First-principles data

WC gives wurtzite BP (P63mc) (-3.6% biaxial strain in the (11-20) plane) an E_strain of 47.04 meV per atom and a mean biaxial stress (tension positive) of -18.50 GPa.
r²SCAN predicts that ordered Sn₀.₂₅Si₀.₇₅ (P-4m2) (-0.75% equibiaxial strain in (001)) has an E_strain of 1.165 meV per atom and a mean biaxial stress (tension positive) of -1.092 GPa.
DFT-LDA gives B₂NAs (P-4m2) (+2% equibiaxial strain in (001)) an E_strain of 10.30 meV per atom and a mean biaxial stress (tension positive) of 8.576 GPa.
optB88-vdW predicts that ordered Ga₀.₅Al₀.₅N (P4/mmm) (under uniaxial strain of -3% in the [001] direction) has an E_strain of 7.349 meV per atom and an applied uniaxial stress (σ > 0 for tension) of -8.877 GPa.
MACE-MPA-0 (machine-learned potential) gives cassiterite (SnO₂) (-0.5% equibiaxial strain in (001)) an E_strain of 0.513 meV per atom and a mean biaxial stress (tension positive) of -1.326 GPa.
PET-MAD-S 1.6 (machine-learned potential) gives ZnBeSeTe (R3m) ((0001) biaxial strain, ε∥ = -3%, ε⊥ = 0) an E_strain of 19.28 meV per atom and a mean biaxial stress (tension positive) of -4.897 GPa.
GGA-PBEsol gives SnGeSSe (R3m) (+3% biaxial strain in the (0001) plane, other dimensions held) an E_strain of 15.03 meV per atom and a mean biaxial stress (tension positive) of 3.438 GPa.
GFN1-xTB (tight binding) predicts that ordered In₀.₅Al₀.₅P (P3m1) (+1.6% equibiaxial strain in (0001)) has an E_strain of 4.968 meV per atom and a mean biaxial stress (tension positive) of 2.086 GPa.
rigid-ion Morse (force field) predicts that ordered Mg₀.₅Zn₀.₅O (P-6m2) (under uniaxial strain of -2% in the [1-100] direction) has an E_strain of 0.714 meV per atom and an applied uniaxial stress (σ > 0 for tension) of -0.973 GPa.
SevenNet-l3i5+D3(BJ) (machine-learned potential) predicts that ordered In₀.₅Ga₀.₅N (P-4m2) ((110) biaxial strain, ε∥ = +2%, ε⊥ = 0) has an E_strain of 10.78 meV per atom and a mean biaxial stress (tension positive) of 6.133 GPa.
SevenNet-l3i5 (machine-learned potential) predicts that cubic BN ((001) biaxial strain, ε∥ = +2%, ε⊥ = 0) has an E_strain of 13.03 meV per atom and a mean biaxial stress (tension positive) of 16.79 GPa.
LAK gives Mg2Si (Fm-3m) (+1.5% uniaxial strain along [001]) an E_strain of 1.851 meV per atom and an applied uniaxial stress (σ > 0 for tension) of 1.888 GPa.
PET-OMat-S (machine-learned potential) gives Na₂Te (Fm-3m) (uniaxial ε_[001] = -3%, ε⊥ = 0) an E_strain of 2.969 meV per atom and an applied uniaxial stress (σ > 0 for tension) of -0.996 GPa.
PET-MAD-S 1.6 (machine-learned potential) predicts that antiperovskite MgCNi₃ (+2% equibiaxial strain in (001)) has an E_strain of 8.651 meV per atom and a mean biaxial stress (tension positive) of 6.134 GPa.
GGA-PBEsol gives AlBAs2 (R3m) (+1.6% biaxial strain in the (0001) plane, other dimensions held) an E_strain of 5.744 meV per atom and a mean biaxial stress (tension positive) of 3.107 GPa.
PBEsol+SOC gives rock-salt PbSe (Fm-3m) (-1.6% biaxial strain in the (001) plane) an E_strain of 7.262 meV per atom and a mean biaxial stress (tension positive) of -2.658 GPa.
WC predicts that fcc Ag (-3% equibiaxial strain in (001)) (remark: doubtful) has an E_strain of 8.065 meV per atom.
PET-OMAD-S (machine-learned potential) predicts that stishovite (SiO₂) (under uniaxial strain of +1% in the [100] direction) has an E_strain of 0.772 meV per atom and an applied uniaxial stress (σ > 0 for tension) of 3.165 GPa.
MACE-MPA-0+D3(BJ) (machine-learned potential) gives YSeH (P-6m2) (under uniaxial strain of +0.8% in the [11-20] direction) an E_strain of 0.529 meV per atom and an applied uniaxial stress (σ > 0 for tension) of 1.281 GPa.
rigid-ion Morse (force field) gives SnGeO4 (I-4m2) (-4.5% biaxial strain in the (100) plane) an E_strain of 61.61 meV per atom and a mean biaxial stress (tension positive) of -20.69 GPa.
PET-MAD-S 1.6 (machine-learned potential) predicts that ordered Mg₀.₇₅Zn₀.₂₅O (P4/mmm) ((001) biaxial strain, ε∥ = -2.4%, ε⊥ = 0) has an E_strain of 14.86 meV per atom and a mean biaxial stress (tension positive) of -11.32 GPa.
PET-MAD-S 1.6 (machine-learned potential) predicts that marcasite-type FeSe2 (Pnnm) (+1.2% biaxial strain in the (100) plane) has an E_strain of 3.827 meV per atom and a mean biaxial stress (tension positive) of 2.940 GPa.
PET-OMat-S+D3(BJ) (machine-learned potential) predicts that NiSi₃P₄ (I-42m) (-1.5% equibiaxial strain in (001)) has an E_strain of 3.280 meV per atom and a mean biaxial stress (tension positive) of -2.101 GPa.
SevenNet-l3i5 (machine-learned potential) gives B2 AlCo (Pm-3m) (under uniaxial strain of +2.25% in the [110] direction) an E_strain of 4.240 meV per atom and an applied uniaxial stress (σ > 0 for tension) of 5.188 GPa.